Simulation summary

BaPd(IO₃)₄ in P1 by r2SCAN + spin-orbit coupling -> SOC-induced valence-band spin splitting 13 meV, valence-band spin-splitting strength αv 0.10 eV Å, CB spin splitting 97 meV
KNaGeO₃ in Pna2₁ by r2SCAN + spin-orbit coupling -> SOC-induced valence-band spin splitting 0.00 meV, CB spin splitting 0.00 meV
Cs3Mg2GeBr9 in P-3m1 by r2SCAN + spin-orbit coupling -> SOC-induced valence-band spin splitting 0.00 meV, valence-band spin-splitting strength αv 0.00 eV Å, CB spin splitting 0.00 meV, spin-splitting coefficient αCB 0.00 eV Å
CsRb₂CdH₅ in I4/mcm by r2SCAN + spin-orbit coupling -> SOC-induced valence-band spin splitting 0.00 meV, valence-band spin-splitting strength αv 0.00 eV Å, CB spin splitting 0.00 meV, spin-splitting coefficient αCB 0.00 eV Å
In₆TeO₁₂ in R-3 by r2SCAN + spin-orbit coupling -> SOC-induced valence-band spin splitting 0.00 meV, valence-band spin-splitting strength αv 0.00 eV Å, CB spin splitting 0.00 meV, spin-splitting coefficient αCB 0.00 eV Å
CsTlCdBr₄ in P2₁/m by r2SCAN + spin-orbit coupling -> SOC-induced valence-band spin splitting 0.00 meV, valence-band spin-splitting strength αv 0.00 eV Å, CB spin splitting 0.00 meV, spin-splitting coefficient αCB 0.00 eV Å
Y₂S₆O₂₁ in P-1 by r2SCAN + spin-orbit coupling -> SOC-induced valence-band spin splitting 0.00 meV, valence-band spin-splitting strength αv 0.00 eV Å, CB spin splitting 0.00 meV, spin-splitting coefficient αCB 0.00 eV Å
RbH3P2O6 in P-1 by r2SCAN + spin-orbit coupling -> SOC-induced valence-band spin splitting 0.00 meV, valence-band spin-splitting strength αv 0.00 eV Å, CB spin splitting 0.00 meV, spin-splitting coefficient αCB 0.00 eV Å
NaAuSiH₆ in P1 by r2SCAN + spin-orbit coupling -> SOC-induced valence-band spin splitting 0.00 meV, valence-band spin-splitting strength αv 0.12 eV Å, CB spin splitting 87 meV, spin-splitting coefficient αCB 0.62 eV Å
C₆H₈AgBrN₂ in P2₁/c by r2SCAN + spin-orbit coupling -> SOC-induced valence-band spin splitting 0.00 meV, valence-band spin-splitting strength αv 0.00 eV Å, CB spin splitting 0.00 meV, spin-splitting coefficient αCB 0.00 eV Å
In₂PaVO₈ in Cmmm by r2SCAN + spin-orbit coupling -> SOC-induced valence-band spin splitting 0.00 meV, valence-band spin-splitting strength αv 0.00 eV Å, CB spin splitting 0.00 meV, spin-splitting coefficient αCB 0.00 eV Å
CsK₂CuS₂ in Pnnm by r2SCAN + spin-orbit coupling -> SOC-induced valence-band spin splitting 0.00 meV, valence-band spin-splitting strength αv 0.00 eV Å, CB spin splitting 0.00 meV, spin-splitting coefficient αCB 0.00 eV Å
Pb(OH)I in Pnma by r2SCAN + spin-orbit coupling -> SOC-induced valence-band spin splitting 0.00 meV, valence-band spin-splitting strength αv 0.00 eV Å, CB spin splitting 0.00 meV, spin-splitting coefficient αCB 0.00 eV Å
Na₁₀YbSn₁₂ in I-43m by r2SCAN + spin-orbit coupling -> SOC-induced valence-band spin splitting 0.00 meV, CB spin splitting 0.00 meV
Cs2CdZnF6 in Fm-3m by r2SCAN + spin-orbit coupling -> SOC-induced valence-band spin splitting 0.00 meV, valence-band spin-splitting strength αv 0.00 eV Å, CB spin splitting 0.00 meV, spin-splitting coefficient αCB 0.00 eV Å
C₇H₁₀OS₄Si in P-1 by r2SCAN + spin-orbit coupling -> SOC-induced valence-band spin splitting 0.00 meV, valence-band spin-splitting strength αv 0.00 eV Å, CB spin splitting 0.00 meV, spin-splitting coefficient αCB 0.00 eV Å
C5H9Br3O2 in P21/m by r2SCAN + spin-orbit coupling -> SOC-induced valence-band spin splitting 0.00 meV, valence-band spin-splitting strength αv 0.00 eV Å, CB spin splitting 0.00 meV, spin-splitting coefficient αCB 0.00 eV Å
C₁₀H₄F₂ in P2₁/c by r2SCAN + spin-orbit coupling -> SOC-induced valence-band spin splitting 0.00 meV, valence-band spin-splitting strength αv 0.00 eV Å, CB spin splitting 0.00 meV, spin-splitting coefficient αCB 0.00 eV Å
Zn₂GaPN₄ in I-4 by r2SCAN + spin-orbit coupling -> SOC-induced valence-band spin splitting 12 meV, CB spin splitting 0.00 meV
Y₂MgNiO₆ in R-3 by r2SCAN + spin-orbit coupling -> SOC-induced valence-band spin splitting 0.00 meV, valence-band spin-splitting strength αv 0.00 eV Å, CB spin splitting 0.00 meV, spin-splitting coefficient αCB 0.00 eV Å
CuCoS₂ in P2₁/m by r2SCAN + spin-orbit coupling -> SOC-induced valence-band spin splitting 0.00 meV, valence-band spin-splitting strength αv 0.00 eV Å, CB spin splitting 0.00 meV, spin-splitting coefficient αCB 0.00 eV Å
C16H12N3O4Re in P-1 by r2SCAN + spin-orbit coupling -> SOC-induced valence-band spin splitting 0.00 meV, valence-band spin-splitting strength αv 0.00 eV Å, CB spin splitting 0.00 meV, spin-splitting coefficient αCB 0.00 eV Å
C32H28N10O4S2 in P-1 by r2SCAN + spin-orbit coupling -> SOC-induced valence-band spin splitting 0.00 meV, valence-band spin-splitting strength αv 0.00 eV Å, CB spin splitting 0.00 meV, spin-splitting coefficient αCB 0.00 eV Å
SrCaSi2P4 in I-4 by r2SCAN + spin-orbit coupling -> SOC-induced valence-band spin splitting 0.00 meV, CB spin splitting 4 meV